DFT results

B6P5As in Cm, neutral phosphorus vacancy (V_P) (site 4 of 5), 36-atom cell, from the pure elements by MACE-MPA-0+D3(BJ) (machine-learned potential) -> formation energy 4.4 eV
1T-TiTe2, neutral tellurium vacancy (V_Te), 27-atom cell, Te-rich by rev-vdW-DF2 -> formation energy 2.3 eV
Ti3NbO8 in Cmmm, neutral titanium vacancy (V_Ti) (site 1 of 2), 24-atom cell, from the pure elements by r²SCAN -> formation energy 10.6 eV
TaScO4 in C2/c, neutral oxygen vacancy (V_O) (4-fold site), 24-atom cell, from the pure elements by GGA-PBEsol (remark: doubtful: it includes the strain energy of another functional's geometry) -> formation energy 6.0 eV
YLaO3 in P3m1, neutral yttrium on the lanthanum site (Y_La), 30-atom cell, from the pure elements by GGA-PBEsol (remark: doubtful: it includes the strain energy of another functional's geometry) -> formation energy -0.1 eV
YAlO3 in Imma, neutral O vacancy (5-fold site), 40-atom cell, from the pure elements by GGA-PBE (remark: doubtful: it includes the strain energy of another functional's geometry) -> formation energy 6.4 eV
AlGaIn4As6 in P1, neutral interstitial aluminum (Al_i), 24-atom cell, from the pure elements by PET-OMAD-S (machine-learned potential) -> formation energy 1.5 eV
V2CrAuO7 in C2, neutral interstitial chromium (Cr_i), 33-atom cell, from the pure elements by LDA (remark: doubtful: it includes the strain energy of another functional's geometry) -> formation energy 0.7 eV